When Al2Ga3In3N8 (Cm) (biaxially strained by +1.5% in the (100) plane) is calculated with DFT (PBE), the hole mass (harmonic mean over directions) is 0.374 m_e, the energy relative to the unstrained cell is 5.599 meV/atom and the mean in-plane stress, positive in tension is 4.486 GPa. When CsH6KO6Sn (R3) (biaxially strained by +2% in the (0001) plane) is calculated with GLLB-SC (remark: doubtful), the hole mass (harmonic mean over directions) is 3.106 m_e. We ran DFT-LDA on O6Pb2SnZr (R3m) (biaxially strained by -1.6% in the (0001) plane) and found that its hole mass (harmonic mean over directions) is 0.789 m_e and its mean in-plane stress, positive in tension is -4.670 GPa. When a sheet of Br6SnZn is calculated with PW91 (remark: doubtful), the hole mass (harmonic mean over directions) is 0.902 m_e. When lead oxymolybdate (C2/m) is calculated with DFT (PBE), the hole mass (harmonic mean over directions) is 2.441 m_e. When silicon dioxide (Cc) (uniaxially strained by -3.6% along [010]) is calculated with r2SCAN meta-GGA (remark: doubtful), the hole mass (harmonic mean over directions) is 2.566 m_e. When InO6Sr2V (Fm-3m) is calculated with r2SCAN meta-GGA (remark: doubtful), the hole mass (harmonic mean over directions) is 1.218 m_e. We ran PW91 on NaLiNb2O6 (R3) and found that its hole mass (harmonic mean over directions) is 2.843 m_e. When LuO8ScTa2 (Cm) is calculated with DFT (PBE), the hole mass (harmonic mean over directions) is 8.711 m_e. We ran DFT (PBE) on AlGaIn2Mg2O8 (Pm) (uniaxially strained by +1% along [001]) (remark: doubtful) and found that its hole mass (harmonic mean over directions) is 2.886 m_e. We ran DFT (PBEsol) on ordered Zr0.6Hf0.4O2 (C2/m) (lattice parameters set to Zr3Ti2O10 values) and found that its hole mass (harmonic mean over directions) is 0.698 m_e. When beta-indium(II) selenide (P6_3/mmc) (biaxially strained by -4.5% in the (0001) plane) is calculated with PBE+D3(BJ), the hole mass (harmonic mean over directions) is 0.408 m_e, the energy relative to the unstrained cell is 31.61 meV/atom and the mean in-plane stress, positive in tension is -4.083 GPa. When unstrained InSe (hexagonal) is measured, the hole mass is 0.5 m_e (in the basal plane). We ran PBE+D3 on Al3PAs2 (Cc) and found that its hole mass (harmonic mean over directions) is 0.278 m_e. We ran DFT-LDA on Zn3SiO5 (P4/nmm) (-1% biaxial strain in the (001) plane) (remark: doubtful) and found that its hole mass (harmonic mean over directions) is 1.408 m_e. We ran PBE+D4 on Al3GaIn2N6 (Cm) (-3.6% biaxial strain parallel to (001), zero out-of-plane strain) (remark: doubtful) and found that its hole mass (harmonic mean over directions) is 1.064 m_e. We ran r2SCAN meta-GGA on C5Hf2Si3 (P3m1) and found that its hole mass (harmonic mean over directions) is 2.044 m_e.